Q: What does r²SCAN+rVV10//rev-vdW-DF2 give for the reaction Mo((CH3)3CN)2(N(CH3)2)2* + H* → Mo((CH3)3CN)2(N(CH3)2)* + HN(CH3)2* on Mo(110) (remark: this method puts whole depositions too far uphill)?
A: The reaction energy (each species adsorbed separately) is -0.33 eV.

Q: What does optB88-vdW//rev-vdW-DF2 give for the reaction Mo(N(CH3)2)2(NH2)* → Mo(HN(CH3)2)(N(CH3)2)(NH)* on Mo/N-terminated β-Mo2N(001) (remark: this method puts whole depositions too far uphill)?
A: The reaction energy (each species adsorbed separately) is 0.23 eV.

Q: What does optB88-vdW//r²SCAN+rVV10 give for the reaction [C4H9O3P]H* + MoCl5 → [C4H9O3P]MoCl4* + HCl at a full inhibitor layer of butylphosphonic acid (bound by BuPO3H2 + OH* → PC4H10O3* + H2O; 1.4 per nm²) on amorphous WO3 with 4.1 OH per nm² (a model of tungsten's native oxide) (1.46 nm² cell) (remark: not checked against measurements; a chelated product may be lower; one patch of a glass that a learned potential made)?
A: The reaction energy (from the separated reactants to the separated products) is 0.27 eV.

Q: What does r²SCAN+rVV10//rev-vdW-DF2 give for the reaction Ru(cyclo[C(CH2CH3)CCHCHCH])(dmpd)* → Ru(dmpd)* + cyclo[C(CH2CH3)CCHCHCH]* on Ru(10-15) (dmpd: 2,4-dimethylpentadienyl) (remark: this method puts whole depositions too far uphill)?
A: The reaction energy (each species adsorbed separately) is -0.62 eV.

Task: estimate the r²SCAN+rVV10//rev-vdW-DF2 result for the reaction CH3OH* → CH3* + OH* on Si-terminated CoSi2(111) (remark: not checked against measurements).
Answer: reaction energy (each species adsorbed separately) -1.40 eV

Q: What does rev-vdW-DF2 give for the reaction (CH3)3CNH2* → (CH3)3CNH* + H* on N/Ti-terminated TiN(100) (remark: not checked against measurements)?
A: The reaction energy (each species adsorbed separately) is 0.73 eV.

Task: estimate the rev-vdW-DF2 result for the elementary step cyclo[C(CH₂CH₃)CH₂CH₂CH₂CH]* ⟶ cyclo[C(CH₂CH₃)CH₂CH₂CHCH]* + H* on the Ru/Si-terminated (110) facet of RuSi in the CsCl structure (remark: not checked against measurements).
Answer: reaction energy (each species adsorbed separately) 0.27 eV

Q: What does RPBE//rev-vdW-DF2 give for the decomposition of adsorbed cyclo[CH(SiH)CHCHCHCH] to surface-bound cyclopentadienyl and SiH on the silicon-terminated (021) face of C49-TiSi₂ (lattice constants a < c < b) (remark: not checked against measurements)?
A: The reaction energy (each species adsorbed separately) is 0.01 eV.

Task: estimate the rev-vdW-DF2 result for the dissociation of adsorbed SiI₂CH₃ into adsorbed CH₃ and SiI₂ on the Si-terminated NbSi₂(101̄2) surface (remark: not checked against measurements; the surface itself rearranges).
Answer: reaction energy (each species adsorbed separately) -0.08 eV

Q: What does r²SCAN+rVV10 give for the reaction O-[C5H13O2Si]* + Hf(MeCp)2Me(OMe) → O-Hf(MeCp)2(OMe)* + [C5H13O2Si]Me* (Hf(MeCp)2Me(OMe) = methoxo(methyl)bis(methylcyclopentadienyl)hafnium) at a full inhibitor layer of trimethoxy(propyl)silane (bound by Si(nPr)(OMe)3 + H* → SiC5H13O2* + CH4O; 2.5 per nm²), less one molecule per cell, on amorphous HfO₂ with 6.7 OH/nm² (slab cell with a surface area of 1.19 nm²) (remark: not checked against measurements; a spectator ligand has slipped on or left its metal; one patch of a glass that a learned potential made)?
A: The reaction energy (from the separated reactants to the adsorbed products) is 0.05 eV.

Q: What does rev-vdW-DF2//r²SCAN+rVV10 give for the reaction AsH3 → AsH2* + H* (opening one of the surface's Si-Si bonds) on hydrogen-terminated silicon (110) surface with one H atom on each topmost Si (slab cell with a surface area of 1.25 nm²) (remark: not checked against measurements)?
A: The reaction energy (from the separated reactants to the adsorbed products) is 0.11 eV.

Q: What does optB88-vdW//rev-vdW-DF2 give for SiClCH₃(a) → CH₃(a) + SiCl(a) on the cobalt (0001) surface (remark: not checked against measurements)?
A: The reaction energy (each species adsorbed separately) is 0.19 eV.

Q: What does RPBE//rev-vdW-DF2 give for CH₃OH* dissociation to CH₃O* + H* at the (111) surface of platinum (remark: not checked against measurements)?
A: The reaction energy (each species adsorbed separately) is 0.85 eV.

Q: What does rev-vdW-DF2 give for Al(C₂H₅)₃Cl* → Al(C₂H₅)₂Cl* + C₂H₅* on Al/Ir-terminated IrAl(110) (remark: this method puts whole depositions too far uphill; a bond is so stretched that an adsorbate may be little more than its pieces)?
A: The reaction energy (each species adsorbed separately) is -0.89 eV.

Task: estimate the RPBE//r²SCAN+rVV10 result for the reaction Et* → CH2=CH2* + H* (ligand's decomposition on a metal; following C2H6 → Et* + H) on bare Cu(111) (0.88 nm² cell) (remark: not checked against measurements).
Answer: reaction energy 0.37 eV and reaction energy (to the product, at the best site found) 0.19 eV

Task: estimate the RPBE//rev-vdW-DF2 result for CH₂NH* dissociation into CH₂* + NH* on ScSi(010) with a mixed Sc/Si termination (c < a < b) (remark: not checked against measurements; the program warned about an electronic state).
Answer: reaction energy (each species adsorbed separately) 0.22 eV